{"formula": "FeGeMn4", "sg": "Cmmm, No. 65", "case": "(131)-oriented surface", "xc": "r²SCAN", "workfunction [eV]": 4.3}
{"formula": "cubic antiperovskite AsNSr3", "xc": "r²SCAN", "crystallographic density D_x [g/cm3]": 4.44, "energy above the lowest-energy combination of other phases [meV atom⁻¹]": 28, "cohesive energy E_c [eV per atom]": 3.68}
{"formula": "Ga2Te3", "sg": "R-3c, No. 167", "xc": "r2SCAN+rVV10", "V/N [A^3/atom]": 27}
{"formula": "CuMgO7V2", "sg": "P2/c, No. 13", "xc": "r²SCAN", "shear modulus [GPa]": 36, "Young modulus [GPa]": 95}
{"formula": "BaGa2GePd", "sg": "I4mm, No. 107", "case": "(112)-oriented surface", "xc": "r²SCAN", "r2SCAN molecular adsorption energy of H2O [eV]": -0.84}
{"formula": "NbNiO6Sr2", "sg": "I4/m, No. 87", "xc": "r²SCAN", "remark": "the magnetic order is undecided", "maximum on-site magnetic moment [Bohr magnetons]": 0.94, "volume magnetization μ_0M [T]": 0.10, "absolute spin polarisation at the Fermi level [%]": 100, "energy of the lowest non-ferromagnetic order relative to the ferromagnetic state [meV per magnetic atom]": 0.0}
{"formula": "HO2Tl", "sg": "Pnma, No. 62", "xc": "DD-RSH-CAM with spin-orbit coupling", "theoretical DD-RSH-CAM minimum direct gap minus fundamental gap [eV]": 0.00}
{"formula": "ordered CdTe0.25Se0.75", "sg": "Pmm2, No. 25", "case": "Ge_Te center", "xc": "the study of a defect (r2SCAN+rVV10, along one configuration coordinate)", "defect electron-phonon coupling strength (Huang-Rhys S)": 270.9}
{"formula": "Al6TiW", "sg": "P4/mmm, No. 123", "xc": "r²SCAN", "crystallographic density D_x [g/cm3]": 5.40, "energy above the lowest-energy combination of other phases [meV atom⁻¹]": 5, "cohesive energy E_c [eV per atom]": 4.59, "N(E_F) [per eV per atom]": 0.25}
{"formula": "HfMgO3", "sg": "R-3, No. 148", "xc": "G₀W₀@r2SCAN", "theoretical minimum direct gap minus fundamental gap from G0W0, excluding exciton binding [eV]": 0.00}
{"formula": "Fe2Ir", "sg": "Cmcm, No. 63", "case": "(010)-oriented surface", "xc": "RPBE", "RPBE adsorption energy of H [eV]": -0.43, "E_ads of CH3 (RPBE) [eV]": 0.76, "RPBE adsorption energy difference ΔE_H − ΔE_CH3 [eV]": -1.19}
{"formula": "GaGeSm2", "sg": "P2_1/m, No. 11", "xc": "r²SCAN", "enthalpy of formation [eV per atom]": -0.9}